Task: estimate the PET-OMat-S (machine-learned potential) result for CsTlSnCl6 (space group F-43m).
Answer: mixing enthalpy with respect to Fm-3m Tl2SnCl6 and Fm-3m Cs2SnCl6 4.854 meV per atom

Task: estimate the DFT-r2SCAN result for Sn2TlCs3Cl12 (space group P-4m2, #115).
Answer: mixing enthalpy with respect to Fm-3m Tl2SnCl6 and Fm-3m Cs2SnCl6 3.132 meV per atom